CCdFKO3 (P-6c2), Cl-for-O substitution, substituted fraction x = 1/18 by r2SCAN → cell length a 5.237 Å, unit-cell edge length c 8.883 Å, mean shortest interatomic distance from the doping site 1.916 Å, relative change in volume per atom 4.505 %
Pb3S2Se3Sn2 (R3m), (11-20) surface, 4.2 Å thick by r2SCAN+rVV10+SOC (remark: doubtful: it includes the strain energy of another functional's geometry) → surface energy 0.28 J/m^2
AuMgPtSc (F-43m), Cd-for-Au substitution, substituted fraction x = 1/16 by PBEsol → density of states N(E) averaged over approximately E_F ± 0.4 eV 0.492 states/eV per atom
Se2Te6TiZr3 (P2/m), ultrathin sheet, 2 layers thick by rev-vdW-DF2 → density of states N(E) averaged over approximately E_F ± 0.2 eV 0.312 states/eV per atom
CaGeSr (P4/nmm), (100) surface, 17.1 Å thick by LAK → electron affinity χ 2.58 eV
Bi3CuLa5 (P63/mcm), Pd-for-Cu substitution, substituted fraction x = 1/4 by PBEsol → substitution energy E_sub -1.30 eV
AuIrTi (C2/m), (100) surface, 4.4 Å thick by PET-OMAD-S (machine-learned potential) → surface energy 1.89 J/m^2
CaLa2O6Zr (P21/c) by HSE06 → V/N 14.5 A^3/atom
BiGaSnTe (R3m), neutral Bi vacancy, 28-atom cell, from the pure elements by MACE-MPA-0 (machine-learned potential) (remark: doubtful: it includes the strain energy of another functional's geometry) → formation energy E_f 0.19 eV
YIrPtSi2 (P4/nmm), (100) surface, 6.1 Å film by HSE06 (remark: doubtful: it includes the strain energy of another functional's geometry) → surface energy 1.98 J/m^2
In2Ru (P4/mmm), Mg-for-In substitution, substituted fraction x = 1/16 by HSE06 → density of states N(E) averaged over approximately E_F ± 0.4 eV 0.346 states/eV per atom
Hf2Sn (I4/mmm) by PBEsol (remark: without LO-TO splitting) → highest-frequency Γ mode without LO–TO splitting 153 cm⁻¹
NbTaVW9 (Imm2) by PBEsol → density of states N(E) averaged over approximately E_F ± 0.4 eV 0.431 states/eV per atom, Hill shear modulus 130.5 GPa, Hill Young's modulus E_H 340.8 GPa, ω_max(Γ) of the simulation cell 276.0 cm⁻¹, ΔH_mix relative to NbV2W9 (Immm) and Ta2NbW9 (Immm) 3.801 meV atom⁻¹, Poisson's ratio (Hill) 0.305
Ni3Zn4 (P63/m), neutral vacant Ni site, periodic cell with 28 atoms by HSE06 → density of states N(E) averaged over approximately E_F ± 0.4 eV 0.338 states/eV per atom
NiSiZr (P4/nmm), (001) surface, 19.0 Å thick by PBEsol → surface energy 1.91 J/m^2
GeSiC (P1), neutral Si-on-C antisite (site 4 of 4), 48-atom cell, from the pure elements by r2SCAN → formation energy E_f -0.61 eV
Ca2NiO6W (P21/c), S-for-O substitution (site 3 of 3), substituted fraction x = 1/24 by HSE06 → calculated maximum gap around the Fermi energy 3.208 eV, calculated highest occupied to lowest unoccupied eigenvalue gap 3.208 eV, M_tot per cell 8 μB, largest local magnetic moment (spin contribution) 1.763 μB
Al4CuPt (C2/m), (100) surface, 13.4 Å thick by HSE06 (remark: doubtful: it includes the strain energy of another functional's geometry) → surface energy 1.35 J/m^2
Ge3PbSe4 (Pm) by rVV10 → ρ 5.623 g/cc, average nearest-neighbor distance 2.637 Å, cell length a 6.870 Å, lattice parameter b 3.953 Å, unit-cell edge length c 8.376 Å, ∠(a, c) of the conventional cell 105.9 deg
ordered PbSe0.5Te0.5 (Pmmn), neutral vacant Te site, 32-atom simulation cell, with respect to the elemental phases by HSE06 (remark: doubtful: it includes the strain energy of another functional's geometry) → formation energy E_f 2.23 eV
AuPt3Zn4 (P4/mmm), Ni-for-Pt substitution (site 2 of 2), substituted fraction x = 1/12 by r2SCAN+rVV10 → density of states N(E) averaged over approximately E_F ± 0.4 eV 0.242 states/eV per atom
Au4MgTi, (010)-oriented slab, t_film ≈ 9 Å, surface ∥ parent {001}_tet, Ag replacing the outermost Au by r2SCAN → work function Φ 4.43 eV
Ba2ThAg2Se5 (C2/m), (100) surface, 19.0 Å film by HSE03 → ionization potential 4.62 eV
FeO4Ti (I-4m2), Os-for-Fe substitution, substituted fraction x = 1/5 by mBEEF (remark: doubtful: it includes the strain energy of another functional's geometry) → substitution energy E_sub 0.04 eV
BiTi3 (I4/mcm), (101) surface, 11.8 Å thick by BEEF-vdW → density of states N(E) averaged over approximately E_F ± 0.2 eV 1.165 states/eV per atom
LiTi3Co8Si4 (Pm-3m) by r2SCAN → net magnetic moment μ 0.31 μB per atom
GeNiTi (P-62m) by HSE06 → density of states N(E) averaged over approximately E_F ± 0.4 eV 0.378 states/eV per atom, Hill shear modulus 84.98 GPa, Hill Young's modulus E_H 219.3 GPa, elastic stiffness coefficient c11 263.1 GPa, elastic stiffness coefficient c12 112.7 GPa, elastic stiffness coefficient c13 139.9 GPa
AsS2SiY4 (P2/m), In-for-Si substitution, substituted fraction x = 1/4 by HSE06 → density of states N(E) averaged over approximately E_F ± 0.4 eV 0.214 states/eV per atom
MnIrPt2 (P4/mmm) by PBEsol → density of states N(E) averaged over approximately E_F ± 0.4 eV 0.878 states/eV per atom, largest local magnetic moment (spin contribution) 3.424 μB
BaMn2O14Si4Sr2 (C2) by r2SCAN → largest local magnetic moment (spin contribution) 3.739 μB
In2PdY6 (P-62m), neutral B interstitial defect, 27-atom simulation cell, with respect to the elemental phases by r2SCAN+SOC (remark: doubtful: it includes the strain energy of another functional's geometry) → formation energy E_f -0.09 eV
Zr5Ir3 (P63/mcm), Ni substituting for Ir, 1 in 12 by r2SCAN → substitution energy E_sub 1.53 eV